r2SCAN+rVV10 gives RuCp2 adsorbed on diamond(111), with one H on each top C atom (coverage 1.14 per nm², intact) a q$_{ads}$ (Bader, net) of -0.02 e and an adsorbate-induced shift of the vacuum level of -0.11 eV. rev-vdW-DF2 predicts that Mo(C5H7O2)3 adsorbed on Zn-modified Mo(110) (14.3 Zn adatoms per nm²) (1.75 nm² cell, acac: acetylacetonate) has a total net Bader charge summed over the adsorbate atoms of 0.04 e, a ΔΦ$_{ads}$ of -1.07 eV and a highest harmonic vibrational frequency of the adsorbate of 3112 1/cm. rev-vdW-DF2 gives SiHI$_2$/iPr-amd-covered CoSi$_2$(111) (Si-terminated, 1.3 iPr-amd/nm²) (1.49 nm² cell, iPr-amd: N,N'-diisopropylacetamidinate) a total net Bader charge summed over the adsorbate atoms of -0.29 e, a ΔΦ$_{ads}$ of 0.42 eV and a highest harmonic vibrational frequency of the adsorbate of 2040 1/cm. r2SCAN+rVV10 predicts that MeOH adsorbed on fluorinated anatase TiO2(001), with 4.7 terminal F per nm² (coverage 0.78 per nm², intact) (remark: the real surface's reconstruction is left out) has a q$_{ads}$ (Bader, net) of 0.12 e and an adsorbate-induced shift of the vacuum level of -0.92 eV. r2SCAN+rVV10 predicts that EtOH adsorbed on Si(111), with one OH on each top Si atom (coverage 0.87 per nm², intact) (remark: an idealized termination) has a q$_{ads}$ (Bader, net) of 0.03 e and an adsorbate-induced shift of the vacuum level of -0.31 eV. rev-vdW-DF2 predicts that I_ad on the Si-terminated Mo$_3$Si(110) slab already carrying 14.8 F adatoms per nm² (1.35 nm² cell) (remark: the surface itself rearranges; the layer has a lower arrangement that the search missed; may include a further rebuilding of the surface) has a total net Bader charge summed over the adsorbate atoms of -0.15 e, a ΔΦ$_{ads}$ of -0.26 eV and a highest harmonic vibrational frequency of the adsorbate of 124 1/cm. rev-vdW-DF2 gives atomic N adsorbed on Al/Co-terminated CoAl(110) precovered with 6.6 AlCl per nm² (0.91 nm² cell) a total net Bader charge summed over the adsorbate atoms of -1.66 e, a ΔΦ$_{ads}$ of -0.09 eV and a highest harmonic vibrational frequency of the adsorbate of 761 1/cm. rev-vdW-DF2 predicts that CH$_2$CHCH$_2$ adsorbed on Ir(211) with a precoverage of 7.3 CO nm⁻² (1.09 nm² cell) (remark: the layer rearranges into a higher form than its reference, and a lower one may exist; the layer has a lower arrangement that the search missed) has a total net Bader charge summed over the adsorbate atoms of 0.00 e, a ΔΦ$_{ads}$ of -0.38 eV and a highest harmonic vibrational frequency of the adsorbate of 3164 1/cm. r2SCAN+rVV10 predicts that Hf(NEtMe)4 adsorbed on bare Pd(111) (coverage 0.61 per nm², intact) has a q$_{ads}$ (Bader, net) of 0.49 e and a change in work function on adsorption (ΔΦ) of -1.55 eV. r2SCAN+rVV10 gives InMe3 adsorbed on α-quartz SiO2(10-10) with 7.6 vicinal silanols per nm² (coverage 0.76 per nm², intact) a q$_{ads}$ (Bader, net) of 0.01 e and an adsorbate-induced shift of the vacuum level of -0.10 eV. rev-vdW-DF2 gives WF adsorbed on Si-terminated tetragonal WSi2(112) precovered with 9.6 O per nm² (1.24 nm² cell) (remark: the surface itself rearranges; the layer rearranges into a lower form than its reference; an adsorbed state may be short-lived; the search may have missed a lower arrangement of the layer; may include a further rebuilding of the surface) a total net Bader charge summed over the adsorbate atoms of 0.03 e, a ΔΦ$_{ads}$ of 0.32 eV and a highest harmonic vibrational frequency of the adsorbate of 634 1/cm. rev-vdW-DF2 gives H2 adsorbed on Al/Sc-terminated Al3Sc(111) precovered with 8.6 CH3 per nm² (1.16 nm² cell) a total net Bader charge summed over the adsorbate atoms of -0.01 e, a ΔΦ$_{ads}$ of -0.01 eV and a highest harmonic vibrational frequency of the adsorbate of 4268 1/cm. rev-vdW-DF2 predicts that Rh(chd) adsorbed on Rh(100) (chd: 1,3-cyclohexadiene) has a total net Bader charge summed over the adsorbate atoms of -0.03 e, a work-function difference between the surface with and without the adsorbate, one adsorbate per 1.16 nm² of -0.96 eV and a highest harmonic vibrational frequency of the adsorbate of 3039 1/cm. rev-vdW-DF2 gives TiCpCl3 adsorbed on Si-terminated C54-TiSi2(111) precovered with 8.8 Si per nm² (1.36 nm² cell) a total net Bader charge summed over the adsorbate atoms of -0.08 e, a ΔΦ$_{ads}$ of -0.28 eV and a highest harmonic vibrational frequency of the adsorbate of 3162 1/cm. r2SCAN+rVV10 gives RuCp2 adsorbed on Ge(111), with one H on each top Ge atom (coverage 0.80 per nm², intact) a q$_{ads}$ (Bader, net) of 0.00 e and an adsorbate-induced shift of the vacuum level of -0.22 eV. rev-vdW-DF2 gives Ru(PhEt)(chd) adsorbed on Ru(10-15) precovered with 5.9 NH per nm² (1.69 nm² cell, PhEt: ethylbenzene, chd: 1,3-cyclohexadiene) (remark: a bond is so stretched that an adsorbate may be little more than its pieces; the layer rearranges into a higher form than its reference, and a lower one may exist; an adsorbate's ring lies on the surface, and has nearly left its metal; it may split as it lands; the search may have missed a lower arrangement of the layer) a total net Bader charge summed over the adsorbate atoms of -0.81 e, a ΔΦ$_{ads}$ of -0.32 eV and a highest harmonic vibrational frequency of the adsorbate of 3079 1/cm.